Computed values

| Formula | Space group | Theory | Remark | Result | expt. |
|---|---|---|---|---|---|
| Al1 Cr3 S8 V1 | R3m, No. 160 | HSE06 hybrid DFT | - | calculated minimum direct band gap 1.47 eV | - |
| Ba3 Cd1 O9 Ta2 | P$\bar{3}$m1, No. 164 | GW (G0W0@r2SCAN) | - | calculated minimum direct band gap 5.73 eV; QP renormalization factor Z$_{VBM}$ 0.77; renormalisation factor Z at the conduction-band minimum 0.81; calculated E$_{gap}$ with SO coupling 5.41 eV; calculated smallest direct gap including spin–orbit coupling (SOC) 5.56 eV | - |
| Rb3Ca2Br2Cl5 | I4/mmm | HSE06 hybrid DFT | - | calculated minimum direct band gap 5.92 eV; calculated E$_{gap}$ with SO coupling 5.76 eV; calculated smallest direct gap including spin–orbit coupling (SOC) 5.76 eV | - |
| In2 Mn1 O6 Pa1 | R3, No. 146 | HSE06 hybrid DFT | - | calculated minimum direct band gap 0.20 eV | - |
| Br8 Cd2 Pd1 | C2/m, No. 12 | HSE06 hybrid DFT | - | calculated minimum direct band gap 1.74 eV; calculated E$_{gap}$ with SO coupling 1.49 eV; calculated smallest direct gap including spin–orbit coupling (SOC) 1.63 eV | - |
| Ag3 Cs1 Gd2 Se5 | Cmcm, No. 63 | HSE06 hybrid DFT | - | calculated minimum direct band gap 2.11 eV | - |
| Ga1 H6 K3 | Cmc2$_1$, No. 36 | HSE06 hybrid DFT | - | calculated minimum direct band gap 4.48 eV; calculated E$_{gap}$ with SO coupling 4.44 eV | - |
| KLiBaH4 | Cmcm | r2SCAN meta-GGA | - | calculated minimum direct band gap 3.85 eV | - |
| BiGa2AlSe6 | C2/c | HSE06 hybrid DFT | - | calculated minimum direct band gap 2.32 eV; calculated E$_{gap}$ with SO coupling 1.88 eV; calculated smallest direct gap including spin–orbit coupling (SOC) 1.97 eV | - |
| B1 F4 Ga1 | Pnma, No. 62 | HSE06 hybrid DFT | - | calculated minimum direct band gap 6.14 eV; calculated E$_{gap}$ with SO coupling 6.13 eV | - |
| Au1 F6 P1 | Fm$\bar{3}$m, No. 225 | HSE06 hybrid DFT | - | calculated minimum direct band gap 3.43 eV; calculated E$_{gap}$ with SO coupling 2.99 eV; calculated smallest direct gap including spin–orbit coupling (SOC) 3.00 eV | - |
| Ag1 Cl6 Hg1 Tl2 | C2/m, No. 12 | r2SCAN+rVV10 | - | calculated minimum direct band gap 0.52 eV; calculated E$_{gap}$ with SO coupling 0.37 eV | - |
| S5 Tl2 | P2$_1$2$_1$2$_1$, No. 19 | r2SCAN+rVV10 | - | calculated minimum direct band gap 1.95 eV; calculated E$_{gap}$ with SO coupling 1.73 eV | S5 Tl2 (phase not stated): band gap 1.5 eV |
| Ca2 N6 Si2 Sr3 | C2/c, No. 15 | HSE06 hybrid DFT | - | calculated minimum direct band gap 3.03 eV; calculated E$_{gap}$ with SO coupling 2.86 eV | - |
| I1 Pr1 S1 | R$\bar{3}$m, No. 166 | HSE06 hybrid DFT | 4f levels left out | calculated minimum direct band gap 3.60 eV; calculated E$_{gap}$ with SO coupling 3.18 eV; calculated smallest direct gap including spin–orbit coupling (SOC) 3.50 eV | - |
| Li2BiPuS4 | P2/m | HSE06 hybrid DFT | - | calculated minimum direct band gap 2.23 eV | - |